CoCl* → Co* + Cl* on CoSi2(110) (Co/Si termination) was studied in optB88-vdW//rev-vdW-DF2 (remark: the same calculation in rev-vdW-DF2 missed its lab check), where its forward barrier Ea,fwd, referenced to the adsorbed reactant equals 0.00 eV.
the reaction C2H6* → 2 CH3* on Al/Cu-terminated η2-CuAl(001) (axes b < c < a) was studied in r2SCAN+rVV10//rev-vdW-DF2 (remark: the same calculation in rev-vdW-DF2 missed its lab check), where its forward barrier Ea,fwd, referenced to the adsorbed reactant equals 2.32 eV and its Ea,app (from the gas-phase reactant) equals 2.08 eV.
Within RPBE//rev-vdW-DF2, the reaction HCOOH* → HCO* + OH* on Ru(0001) precovered with 3.1 Me-amd per nm² (1.59 nm² cell, Me-amd: N,N'-dimethylacetamidinate) (remark: the reactant is unbound in this method, so this means little) is found to have a forward barrier Ea,fwd, referenced to the adsorbed reactant of 1.18 eV.
Within RPBE//rev-vdW-DF2, the reaction Ni(acac)2* → Ni(acac)* + acac* on Al/Ni-terminated NiAl(110) precovered with 21.9 Ni per nm² (1.64 nm² cell, acac: acetylacetonate) (remark: the program warned about an electronic state; may include the slab's own magnetism; only an estimate, as no saddle converged) is found to have a forward barrier Ea,fwd, referenced to the adsorbed reactant of 0.44 eV.
the reaction CoCp(CO)2* → Co(CO)2* + (Cp)* on Co(0001) was studied in RPBE//rev-vdW-DF2 (remark: the path may rise further; only an estimate, as no saddle converged), where its forward barrier Ea,fwd, referenced to the adsorbed reactant equals 1.73 eV and its Ea,app (from the gas-phase reactant) equals 1.26 eV.
MoOI4* → MoOI3* + I* on the Si-terminated Mo5Si3(110) surface was studied in r2SCAN+rVV10//rev-vdW-DF2 (remark: the same calculation in rev-vdW-DF2 missed its lab check), where its forward barrier Ea,fwd, referenced to the adsorbed reactant equals 0.06 eV and its Ea,app (from the gas-phase reactant) equals -4.85 eV.
Within r2SCAN+rVV10//rev-vdW-DF2, the reaction IrO(EtCp)* → Ir(EtCp)* + O* on Ir(100) (remark: the same calculation in rev-vdW-DF2 missed its lab check; an adsorbate's ring lies on the surface, and has nearly left its metal) is found to have a forward barrier Ea,fwd, referenced to the adsorbed reactant of 0.53 eV.
the elementary step cyclo[C(CH3)(SiI2)CHCHCHCH]* → cyclo[C(CH3)(SiI)CHCHCHCH]* + I* on Si-terminated HfSi (210), axes b < c < a was studied in r2SCAN+rVV10//rev-vdW-DF2 (remark: the same calculation in rev-vdW-DF2 missed its lab check), where its forward barrier Ea,fwd, referenced to the adsorbed reactant equals 0.08 eV.
the elementary step BH2OC(CH3)(CHC(CH3)(O))(ads) → acac(ads) + BH2(ads) on the Mo(111) surface (acac: acetylacetonate) was studied in RPBE//rev-vdW-DF2 (remark: a lower, chelated state may have been missed), where its forward barrier Ea,fwd, referenced to the adsorbed reactant equals 0.21 eV.
Within optB88-vdW//rev-vdW-DF2, ScI2* → ScI* + I* on the Sc/Si-terminated ScSi(010) surface (lattice constants c < a < b) (remark: the same calculation in rev-vdW-DF2 missed its lab check) is found to have a forward barrier Ea,fwd, referenced to the adsorbed reactant of 0.92 eV.
Within RPBE//rev-vdW-DF2, the reaction Hf(N(CH3)2)(NH2)(Cp)* → Hf(NH2)(Cp)* + N(CH3)2* on Hf/N-terminated HfN(100) is found to have a forward barrier Ea,fwd, referenced to the adsorbed reactant of 1.09 eV.
Within RPBE//rev-vdW-DF2, the reaction SiH3Cl* → SiH2Cl* + H* on Si-terminated IrSi(011) (axes b < a < c) precovered with 5.1 F per nm² (1.57 nm² cell) (remark: it may split as it lands; the reactant is unbound in this method, so this means little) is found to have a forward barrier Ea,fwd, referenced to the adsorbed reactant of 0.18 eV.
the fragmentation of surface-bound Rh(CH2CHCH2)(CO)2 into surface-bound Rh(CH2CHCH2)(CO) and CO on RhAl(110) with Al/Rh termination and a pre-existing Rh adlayer of 15.8 atoms nm⁻² (A = 1.01 nm²) was studied in r2SCAN+rVV10//rev-vdW-DF2 (remark: the same calculation in rev-vdW-DF2 missed its lab check on clean surfaces' barriers; it may split as it lands), where its forward barrier Ea,fwd, referenced to the adsorbed reactant equals 0.17 eV.
Within optB88-vdW//rev-vdW-DF2, dissociation of adsorbed AlClI into AlI* and Cl* on Al-terminated ZrAl3(110) (D0₂₃ structure) (remark: the same calculation in rev-vdW-DF2 missed its lab check) is found to have a forward barrier Ea,fwd, referenced to the adsorbed reactant of 0.31 eV.
Within r2SCAN+rVV10//rev-vdW-DF2, the reaction Cu(Me-amd)* → Cu* + Me-amd* on Al-terminated θ-CuAl2(001) precovered with 2.2 Me-amd per nm² (1.83 nm² cell, Me-amd: N,N'-dimethylacetamidinate) (remark: the same calculation in rev-vdW-DF2 missed its lab check on clean surfaces' barriers; the surface itself rearranges; it may split as it lands; the layer has a lower arrangement that the search missed; the saddle has no imaginary mode on a rigid slab) is found to have a forward barrier Ea,fwd, referenced to the adsorbed reactant of 0.11 eV.
Within rev-vdW-DF2, the elementary step SiCl4* → SiCl3* + Cl* on NiSi(111) (Ni/Si termination, PF3 precoverage 2.6 nm⁻²) (A = 1.16 nm²) (remark: this method missed its lab check on clean surfaces' barriers) is found to have a forward barrier Ea,fwd, referenced to the adsorbed reactant of 0.70 eV, an Ea,app (from the gas-phase reactant) of 0.31 eV and a transition-state destabilisation relative to the clean surface, both energies referenced to the gas (positive = less stable) of 0.20 eV.
Within rev-vdW-DF2, the reaction TiCpCl3* → Ti(cyclo[CCHCHCHCH])Cl3* + H* on Al-terminated γ-TiAl(110) precovered with 5.8 C2H5 per nm² (A = 1.37 nm²) (remark: this method missed its lab check on clean surfaces' barriers; the surface itself rearranges; may include a further rebuilding of the surface) is found to have a forward barrier Ea,fwd, referenced to the adsorbed reactant of 2.76 eV and an Ea,app (from the gas-phase reactant) of 2.19 eV.
Within RPBE//rev-vdW-DF2, Co(CO)4* → Co(CO)3* + CO* on the (110) face of CoAl, Al/Co-terminated, with 3.3 C2H5 nm⁻² preadsorbed (A = 0.91 nm²) (remark: it may split as it lands; the barrier may be too high, as the path starts above the reactants' lowest state) is found to have a forward barrier Ea,fwd, referenced to the adsorbed reactant of 0.90 eV.
Within rev-vdW-DF2, SiH3CH3(a) → SiH2CH3(a) + H(a) on Si-terminated t-WSi2(112) predosed to a coverage of 6.4 Br atoms/nm² (A = 1.24 nm²) (remark: this method missed its lab check on clean surfaces' barriers; the surface itself rearranges; the layer has a lower arrangement that the search missed) is found to have a forward barrier Ea,fwd, referenced to the adsorbed reactant of 0.81 eV.
Within rev-vdW-DF2, the reaction W(C6H6)2* → W(cyclo[CCHCHCHCHCH])(C6H6)* + H* on W(110) (remark: this method missed its lab check) is found to have a forward barrier Ea,fwd, referenced to the adsorbed reactant of 0.62 eV and an Ea,app (from the gas-phase reactant) of -1.26 eV.
the reaction H2* → 2 H* on Ru/Si-terminated CsCl-type RuSi(110) precovered with 8.2 Cl per nm² (A = 0.97 nm²) was studied in RPBE//rev-vdW-DF2 (remark: the layer rearranges into a higher form than its reference, and a lower one may exist; the layer has a lower arrangement that the search missed; the surface itself rearranges; the search may have missed a lower arrangement of the layer), where its forward barrier Ea,fwd, referenced to the adsorbed reactant equals 0.78 eV.
Within RPBE//rev-vdW-DF2, Al(CH3)2F* → Al(CH3)F* + CH3* on Rh(211) is found to have a forward barrier Ea,fwd, referenced to the adsorbed reactant of 0.00 eV and an Ea,app (from the gas-phase reactant) of -1.29 eV.
Within r2SCAN+rVV10//rev-vdW-DF2, the reaction Ru(C6H6)* → Ru(cyclo[CCHCHCHCHCH])* + H* on Al/Ru-terminated RuAl(110) (remark: the same calculation in rev-vdW-DF2 missed its lab check; the slab's lower magnetic state isn't used) is found to have a forward barrier Ea,fwd, referenced to the adsorbed reactant of 0.84 eV.
HCHO(ads) → CH2(ads) + O(ads) on ε-TaN(10-11) (N termination) was studied in rev-vdW-DF2 (remark: this method missed its lab check), where its forward barrier Ea,fwd, referenced to the adsorbed reactant equals 0.81 eV and its Ea,app (from the gas-phase reactant) equals -2.39 eV.
Within rev-vdW-DF2, the reaction SiH3N(CH3)2* → SiH2N(CH3)2* + H* on Si-terminated C54-TiSi2(111) precovered with 4.4 CH3CH(CH3)O per nm² (1.36 nm² cell) (remark: this method missed its lab check on clean surfaces' barriers; the surface itself rearranges; the layer rearranges into a lower form than its reference; an adsorbed state may be short-lived; it may split as it lands; the layer has a lower arrangement that the search missed; counts from the reactant's rearranged layer; the top may be too high, as its layer is in a higher form than the reactant's; the search may have missed a lower arrangement of the layer) is found to have a forward barrier Ea,fwd, referenced to the adsorbed reactant of 1.70 eV.
Within optB88-vdW//rev-vdW-DF2, Al(CH3)3* → Al(CH3)2* + CH3* on the (111) face of Al3Sc, Al/Sc-terminated, with 3.0 Cp nm⁻² preadsorbed (A = 2.03 nm²) (remark: the same calculation in rev-vdW-DF2 missed its lab check on clean surfaces' barriers; the surface itself rearranges; may include a further rebuilding of the surface) is found to have a forward barrier Ea,fwd, referenced to the adsorbed reactant of 0.76 eV, an Ea of the reverse step, with the products adsorbed apart as the reference of 1.12 eV and an Ea,app (from the gas-phase reactant) of 0.06 eV.
Within RPBE//rev-vdW-DF2, the loss of one I atom from adsorbed SiI2OCH(CH3)2 to the Si/Ti-terminated Ti5Si3(0001) surface, leaving SiIOCH(CH3)2* and I* (remark: the program warned about an electronic state; the barrier may be far too high, as the path may not begin at the reactant's lowest pose) is found to have a forward barrier Ea,fwd, referenced to the adsorbed reactant of 0.53 eV.
Within optB88-vdW//rev-vdW-DF2, bond scission in Mo(NH2)Cl5* to give MoCl5* and NH2* on a β-Mo2N(001) slab terminated by Mo and N atoms (remark: the same calculation in rev-vdW-DF2 missed its lab check; the path may rise further; only an estimate, as no saddle converged; further bonds break past the saddle) is found to have a forward barrier Ea,fwd, referenced to the adsorbed reactant of 0.43 eV.
HCl* decomposition into Cl* and H* on the Al-terminated (110) surface of Al3Ta precovered with 9.3 C atoms per nm² (A = 1.4 nm²) was studied in optB88-vdW//rev-vdW-DF2 (remark: the same calculation in rev-vdW-DF2 missed its lab check on clean surfaces' barriers; the surface itself rearranges; an adsorbed state may be short-lived; the layer has a lower arrangement that the search missed; the barrier may be far too high, as the path may not begin at the reactant's lowest pose; the layer rearranges into a higher form than its reference, and a lower one may exist; the search may have missed a lower arrangement of the layer; may include a further rebuilding of the surface), where its forward barrier Ea,fwd, referenced to the adsorbed reactant equals 0.50 eV.
Within RPBE//rev-vdW-DF2, the reaction SiH3CH3* → SiH2CH3* + H* on Si-terminated MnP-type RhSi(011) (axes b < a < c) precovered with 10.1 F per nm² (1.58 nm² cell) (remark: the surface itself rearranges; the layer rearranges into a lower form than its reference; the layer has a lower arrangement that the search missed; counts from the reactant's rearranged layer; may include a further rebuilding of the surface; the barrier may be too low, as DFT didn't follow the whole path; the reactant is unbound in this method, so this means little) is found to have a forward barrier Ea,fwd, referenced to the adsorbed reactant of 0.31 eV.